DFT results

We ran PBEsol on Te_Ga (site 1 of 2) in monoclinic Ga2S3 [#9] (1 in 24) and found that its computed E_LUMO − E_HOMO is 0.096 eV.
We ran r2SCAN on the (11-20) surface plane of trigonal Ru5RhPt2 [#156] (6.8 Å film) and found that its computed E_g is 0.00 eV.
We ran r2SCAN on the (101) surface plane of tetragonal AgCu9 [#123] (5.1 Å film) and found that its surface energy per unit area is 1.66 J/m².
We ran PBEsol on Pt substituting for Pd in Pd2Cu2Sn [C2/m] (1 in 12) and found that its DOS within ~0.4 eV of E_F is 0.378 states/eV per atom.
We ran r2SCAN on the (110) surface of RbKCdO2 [I4mm] (5.6 Å film) and found that its surface energy per unit area is 0.19 J/m².
We ran r2SCAN+SOC on the (0001) surface plane of rhombohedral YPt2Pd3 [#166] (21.1 Å film) (remark: doubtful: it includes the strain energy of another functional's geometry) and found that its surface energy per unit area is 1.50 J/m².
We ran BEEF-vdW on Pb_V in 1T-VS2 (1 in 9) and found that its DOS within ~0.4 eV of E_F is 0.557 states/eV per atom, its spin polarisation in the vicinity of the Fermi level is 47.45 %, its M_tot per cell is 7.598 μB and its highest spin moment of any atom is 1.332 μB.
We ran r2SCAN on cubic Mg4Rh8AlSi3 [#221] and found that its ρ is 8.054 g/cc, its mean nearest-neighbour distance is 2.569 Å, its unit-cell parameter a is 5.969 Å, its average distance from Si to its 8 nearest neighbors is 2.574 Å and its average distance from Al to its 8 nearest neighbors is 2.616 Å.
When a 2D slab of monoclinic Sb2AsS2 [#12] (2 layers) is calculated with HSE06+D3, the CBM depth below vacuum is 3.45 eV.
We ran optPBE-vdW on V_Nb^0 (site 3 of 7) in orthorhombic Nb13W3 [#38] (32-atom cell) and found that its DOS within ~0.4 eV of E_F is 1.141 states/eV per atom.
We ran PBEsol on monoclinic HfZr3Pd4Ge4 [#6] and found that its atomic volume is 16.7 Å³ per atom.
We ran r2SCAN on Ga_Al (3-fold site) in hexagonal RhAl3 [#194] (1 in 24) and found that its substitution energy is 0.41 eV.